Simulation summary

ordered AgZn0.5Hg0.5AsS3 [P1, #1] (using the Ag2CdHgAs2S6 cell parameters) was studied in r²SCAN, where its electron band mass equals 0.53 m_e.